Na$_2$S$_4$ScY (P2/m)
functional: r2SCAN shifted to the HSE06 gap
refractive index at 589 nm normal to the ab plane: 2.27
index of refraction along a at a wavelength of 589 nm: 2.44
refractive index along the b axis at 589 nm: 2.45

Ca$_2$H$_6$V (Fm$\bar{3}$m)
functional: DFT (r2SCAN)
nearest-neighbour bond length d(V–H): 1.79 Å
nearest-neighbour bond length d(Ca–H): 2.58 Å

BiInS$_2$Se (P2$_1$/m)
functional: r2SCAN+rVV10
EFG tensor eigenvalue V$_{zz}$ for Bi: 25.6 ×10²¹ V/m²
EFG asymmetry (Bi): 0.59
Bi quadrupolar coupling constant C$_Q$ (absolute value): 261 MHz
highest zero-field quadrupole resonance frequency of the Bi nuclei: 42.2 MHz
EFG tensor eigenvalue V$_{zz}$ for In: -16.6 ×10²¹ V/m²
EFG asymmetry (In): 0.06

Mg5AgGa2 (Pbam)
functional: DFT (r2SCAN)
bulk modulus: 52 GPa